{"formula": "Ga2BAs3", "sg": "I-4m2", "case": "(100) surface, 9.4 Å film", "xc": "DFT-PBEsol", "remark": "doubtful", "electron work function [eV]": 4.64}